formula; space group; case; functional; calculated E_LUMO − E_HOMO [eV]
Al₆P₃AsSb₂; P3m1, No. 156; Ge-for-Al substitution (site 4 of 6), 1 of 18 replaced; PBEsol; 0.000
In₄P₂AsSb; Pmm2, No. 25; Bi-for-P substitution (site 3 of 3), 1 of 8 replaced; PBEsol; 0.000